Simulation summary

| Compound | Space group | Case | Theory | Remark | Result |
|---|---|---|---|---|---|
| MoSi2 | I4/mmm | Ir incorporated on the Mo sublattice | DFT-PBEsol | not checked against measurements | formation energy above that of the most favorable Ir site, at the Mo-rich extreme where the formation energy of a native defect falls to zero 1.85 eV; formation energy above that of the most favorable Ir site, at the Si-rich extreme where the formation energy of a native defect falls to zero 0.00 eV; defect formation energy relative to the lowest-energy Ir site, with chemical potentials halfway between their extremes 0.00 eV |
| CoSi | P213 | Ir on Co's site | DFT-r2SCAN | not checked against measurements | formation energy above that of the most favorable Ir site, at the Co-rich extreme where the formation energy of a native defect falls to zero 0.00 eV; formation energy above that of the most favorable Ir site, at the Si-rich extreme where the formation energy of a native defect falls to zero 0.00 eV; defect formation energy relative to the lowest-energy Ir site, with chemical potentials halfway between their extremes 0.00 eV |
| ScAl3 | Pm-3m | Ir incorporated on the Al sublattice | DFT-PBEsol | not checked against measurements | formation energy above that of the most favorable Ir site, at the Al-rich extreme where the formation energy of a native defect falls to zero 0.00 eV; formation energy above that of the most favorable Ir site, at the Sc-rich extreme where the formation energy of a native defect falls to zero 0.00 eV; defect formation energy relative to the lowest-energy Ir site, with chemical potentials halfway between their extremes 0.00 eV |
| CoSi2 | Fm-3m | interstitial Ir atom | DFT-r2SCAN | not checked against measurements | formation energy above that of the most favorable Ir site, at the Co-rich extreme where the formation energy of a native defect falls to zero 0.81 eV; formation energy above that of the most favorable Ir site, at the Si-rich extreme where the formation energy of a native defect falls to zero 1.75 eV; defect formation energy relative to the lowest-energy Ir site, with chemical potentials halfway between their extremes 1.28 eV |